Simulation summary

| Compound | Space group | Method | Lowest Γ-point phonon frequency excluding acoustic modes (imaginary reported as negative) [cm^-1] | Electron-phonon coupling strength λ | Mean free path of electrons at 300 K [nm] |
|---|---|---|---|---|---|
| orthorhombic Mo5Nb3 | Fmmm, No. 69 | PBEsol | 159.6 | 0.270 | 17.20 |